First-principles data

compound & space group & system & functional & remark & result \\
\hline
scandium-doped wurtzite GaN, 41.7% of cation sites, column-ordered along the c direction & - & Ga$_{28}$Sc$_{20}$N$_{48}$ supercell, zero stress & r²SCAN+rVV10 & - & effective coordination of Ga atoms 4.0; mean bond distance of Ga to its bonded neighbours 1.957 angstrom; effective coordination of Sc atoms 4.0; mean bond distance of Sc to its bonded neighbours 2.088 angstrom; effective coordination of N atoms 3.9; mean bond distance of N to its bonded neighbours 2.002 angstrom \\
Si(111) slab with every first-layer Si singly terminated by H & - & Xe atom (no bond to the surface) of reacted XeF2 (split into Xe (with no bond to the surface), F (on Si) and HF (with H from the slab, with no bond to the surface)), adsorbed at a surface density of 0.87 × 10¹⁴ per cm² & HSE06 ΔSCF on r²SCAN+rVV10 geometries & not checked against measurements; other products may be lower & Xe 3d5/2 binding energy shift relative to Xe bonded to 2 F in gas-phase XeF$_{2}$ -4.70 eV \\
CH2CHCH2 adsorbed on Co(0001) & - & - & optB88-vdW//rev-vdW-DF2 & the same calculation in rev-vdW-DF2 missed its lab check & E$_{f}$ (vs. CH$_{4}$(g), H$_{2}$(g)) 2.03 eV \\
W & Im$\bar{3}$m, No. 229 & stretched along [100] with all other stress components relaxed to a constant 8 GPa hydrostatic pressure, stress and strain in excess of their hydrostatic values & GGA-PBEsol & - & true stress at 1% elongation 4.51 GPa; true stress at 2.5% elongation 10.7 GPa; true stress at 5% elongation 19.5 GPa; true stress at 7.5% elongation 26.2 GPa; true stress at 10% elongation 30.3 GPa; true stress at 12.5% elongation 31.6 GPa \\